DFT results

orthorhombic Cs2CdP2O7 (space group Pnma)
functional: r2SCAN with independent particles and HSE06's gap
ion-clamped dielectric constant within the independent-particle approximation (IPA): 2.50
Abbe number: 65.6
polarization anisotropy of the absorption onset: 0.62 eV
optical absorption coefficient α at 589 nm: 0.00 per μm

triclinic iodine(III) chloride (ICl3) (space group P-1)
functional: r2SCAN+rVV10 with independent particles and HSE06's gap
ion-clamped dielectric constant within the independent-particle approximation (IPA): 4.94
polarization anisotropy of the absorption onset: 0.37 eV
theoretical maximum solar cell efficiency for a film 500 nm thick: 3.8 %
optical absorption coefficient α at 589 nm: 0.00 per μm

monoclinic TiNbSbO6 (space group P21/c)
functional: r2SCAN with independent particles and HSE06's gap
ion-clamped dielectric constant within the independent-particle approximation (IPA): 6.13
Abbe number: 10.7
polarization anisotropy of the absorption onset: 0.08 eV
theoretical maximum solar cell efficiency for a film 500 nm thick: 3.5 %
optical absorption coefficient α at 589 nm: 0.00 per μm

Hg3As2O2F8 (space group P-1)
functional: r2SCAN+rVV10 with independent particles and HSE06's gap
ion-clamped dielectric constant within the independent-particle approximation (IPA): 9.95
polarization anisotropy of the absorption onset: 2.42 eV
theoretical maximum solar cell efficiency for a film 500 nm thick: 28.8 %
optical absorption coefficient α at 589 nm: 17.61 per μm

orthorhombic Zn2SbBF4 (space group P212121)
functional: r2SCAN+rVV10 with independent particles and HSE06's gap
ion-clamped dielectric constant within the independent-particle approximation (IPA): 4.18
Abbe number: 11.1
polarization anisotropy of the absorption onset: 0.19 eV
optical absorption coefficient α at 589 nm: 0.00 per μm

pyrochlore Y2Ti2O7 (space group Fd-3m)
functional: r2SCAN with independent particles and HSE06's gap
ion-clamped dielectric constant within the independent-particle approximation (IPA): 4.75
Abbe number: 24.4
polarization anisotropy of the absorption onset: 0.00 eV
optical absorption coefficient α at 589 nm: 0.00 per μm

ilmenite TiSnO3
functional: r2SCAN with independent particles and HSE06's gap
ion-clamped dielectric constant within the independent-particle approximation (IPA): 4.99
polarization anisotropy of the absorption onset: 0.46 eV
theoretical maximum solar cell efficiency for a film 500 nm thick: 6.8 %
optical absorption coefficient α at 589 nm: 0.00 per μm

tetragonal Ba2MgMoN4 (space group I-4)
functional: r2SCAN with independent particles and HSE06's gap
ion-clamped dielectric constant within the independent-particle approximation (IPA): 5.92
Abbe number: 12.6
polarization anisotropy of the absorption onset: 0.64 eV
theoretical maximum solar cell efficiency for a film 500 nm thick: 4.5 %
optical absorption coefficient α at 589 nm: 0.00 per μm

Hg4SbCl5 (space group P1)
functional: r2SCAN+rVV10 with independent particles and HSE06's gap
ion-clamped dielectric constant within the independent-particle approximation (IPA): 7.01
polarization anisotropy of the absorption onset: 1.03 eV
theoretical maximum solar cell efficiency for a film 500 nm thick: 27.8 %

rhombohedral K4ZnP2 (space group R-3m)
functional: r2SCAN+rVV10 with independent particles and HSE06's gap
ion-clamped dielectric constant within the independent-particle approximation (IPA): 4.82
polarization anisotropy of the absorption onset: 0.17 eV
theoretical maximum solar cell efficiency for a film 500 nm thick: 11.3 %
optical absorption coefficient α at 589 nm: 0.22 per μm

trigonal Mg3SnI6Cl2 (space group P-3m1)
functional: r2SCAN+rVV10 with independent particles and G0W0's gap
ion-clamped dielectric constant within the independent-particle approximation (IPA): 4.27
Abbe number: 19.5
polarization anisotropy of the absorption onset: 0.10 eV

SnICl (space group Pnma)
functional: r2SCAN+rVV10 with independent particles and HSE06's gap
ion-clamped dielectric constant within the independent-particle approximation (IPA): 6.20
Abbe number: 9.4
polarization anisotropy of the absorption onset: 0.18 eV
theoretical maximum solar cell efficiency for a film 500 nm thick: 2.9 %
optical absorption coefficient α at 589 nm: 0.00 per μm

Rb4Au3Cl (space group Im-3m)
functional: r2SCAN+rVV10 with independent particles and r2SCAN+rVV10's gap
ion-clamped dielectric constant within the independent-particle approximation (IPA): 5.59
polarization anisotropy of the absorption onset: 0.00 eV

Br4Cl3F (space group Amm2)
functional: r2SCAN+rVV10 with independent particles and HSE06's gap
ion-clamped dielectric constant within the independent-particle approximation (IPA): 4.89
Abbe number: 8.6
polarization anisotropy of the absorption onset: 0.27 eV
theoretical maximum solar cell efficiency for a film 500 nm thick: 4.4 %
optical absorption coefficient α at 589 nm: 0.00 per μm

tetragonal LiCa3NbN4 (space group I41/a)
functional: r2SCAN with independent particles and HSE06's gap
ion-clamped dielectric constant within the independent-particle approximation (IPA): 5.03
Abbe number: 11.9
polarization anisotropy of the absorption onset: 0.25 eV
theoretical maximum solar cell efficiency for a film 500 nm thick: 3.8 %
optical absorption coefficient α at 589 nm: 0.00 per μm

rhombohedral K3Ag3As2 (space group R-3m)
functional: r2SCAN+rVV10 with independent particles and r2SCAN+rVV10's gap
ion-clamped dielectric constant within the independent-particle approximation (IPA): 8.65
polarization anisotropy of the absorption onset: 0.87 eV